Task: estimate the r2SCAN+rVV10 with HSE06 band edges result for P6_3mc aluminum nitride (0001)B covered by P6_3/mmc erbium (0001), coincidence cell 2 (remark: this method failed a lab check: a barrier's change between two metals on one substrate; 4f levels left out).
Answer: Φ_Bn 1.93 eV and Φ_Bp 3.71 eV

Q: What does r2SCAN with hybrid band edges give for the a-Al0.9Ga0.1O1.5/gallium nitride heterojunction (remark: a learned potential made the glass; this method failed a lab check: barrier for electrons)?
A: The conduction band offset (barrier for electrons) is 2.34 eV.